| Formula | Space group | Case | Theory | Remark | Result |
|---|---|---|---|---|---|
| t-HfO₂ (110) slab in vacuum (P42/nmc, 6 cation layers) | - | indexed on a 3.6 × 3.6 × 5.2 Å cell, with 1 HCl taken up on each face per 26 Å² cell | LDA on r²SCAN+rVV10 geometries | not checked against measurements; the film left that phase as it relaxed, and what it became depends on the search | surface excess energy per unit area relative to the parent crystal and gaseous HCl at 0 K, averaged over both sides 0.214 J/m²; relative energy (references: bulk monoclinic P21/c and free HCl, 0 K) 172.3 meV per cation |
| IrF₆ adsorbate on Ir(211) | - | - | detailed balance with unit sticking on r²SCAN+rVV10//rev-vdW-DF2 | the same calculation in rev-vdW-DF2 missed its lab check on binding energies; some starts fell apart, so it may be short-lived | log10 k_des(200 °C) in s⁻¹ -20.0; log10 k_des(300 °C) in s⁻¹ -13.7; log10 k_des(400 °C) in s⁻¹ -9.3 |
| (2×1)-reconstructed Si₀.₅Ge₀.₅(100) surface with each dimer atom terminated by one hydrogen atom | - | etch step (*Si)SiF3 + HF(g) → *SiH + SiF4(g) (HF breaking the last Si-Si back bond; once the site has reacted with 2 HF), at the Si that starts bonded to F at 1.58, F at 1.59, F at 1.59 and Si at 2.33 Å, whose 2.33 Å bond breaks, 1.22 nm² cell | r²SCAN+rVV10 | its k-points omit Γ, so the gap may be too wide; one random arrangement of the alloy | calculated band gap of the thin slab before the reaction step, including surface states 1.80 eV; calculated band gap of the thin slab at the transition state, including surface states 1.79 eV |
| RuAl | Pm-3m | step along [011] on the Al-ended (100) surface, unreconstructed, one layer high, from the vicinal (3 -1 1) surface with terraces 6.3 Å wide, lowest-energy edge termination in PBEsol at midway chemical potentials, whose least coordinated atom is Al with 6 neighbours, stoichiometric, for the Ru atom with 10 neighbours within 3.09 Å | GGA-PBEsol | - | outward displacement from the bulk position normal to the vicinal surface -0.01 Å; average relative bond-length change Δd/d_bulk -1.5 %; centre of gravity of the occupied d states referenced to the Fermi energy -2.08 eV |
| an O vacancy near the interface of Al2O3 on Si(001) | - | 1.4 Å into the amorphous Al2O3 from interface 1, the upper (001) face of Si against Al2O3, at a site bonded to 2 Al + 1 Si, Fermi level at the VBM of Si, against O2 molecules | r2SCAN meta-GGA | one site in one model; not checked against measurements | ΔHf (q = +1) 5.28 eV |
| 4H-SiC | - | pair made of carbon-site boron and silicon-site boron, in its lowest form at each charge | DD-r²SCAN | not checked against measurements | relaxation volume for q = -1, EF at the VBM -0.9 Å3; V_rel (q = -1, EF = CBM) -1.4 Å3; biaxial strain coefficient of the formation energy ((001) plane, tensile strain positive) in charge state -1, Fermi energy at the valence-band maximum 69 meV/%; strain sensitivity of the defect formation energy under [100] uniaxial tensile stress, signed minimum over orientations (q = -1, Fermi level at VBM) 14 meV/%; max. dE_f/dε over orientations (uniaxial stress ∥ [100], tensile ε > 0, q = -1, EF = E_VBM) 34 meV/% |
| SiMe3Cl adsorbed on bare Ti(0001) | - | coverage 0.84 per nm², intact | r²SCAN+rVV10 | this method missed its lab check; the slab's magnetism is unchecked; the slab's magnetism is probably much exaggerated; at best metastable, as a reacted form is lower in r2SCAN+rVV10 | ΔE_ads (negative means binding) -0.53 eV |
| amorphous ternary oxide containing gallium and zinc in a mole ratio of 1 to 5 | - | Zn atom (bonded to 4 O; 2.83 Å from the defect) at an O vacancy (charge 0; the missing O was bonded to 1 Ga and 2 Zn; nearest metals Ga at 1.6 Å, Zn at 1.7 Å, Zn at 2.4 Å, Zn at 2.8 Å and Zn at 2.8 Å) | r2SCAN meta-GGA | such values missed their lab check; a learned potential made the glass | ⁶⁷Zn quadrupolar coupling constant C_Q 17.2 MHz; asymmetry ηQ of the quadrupole coupling tensor 0.26 |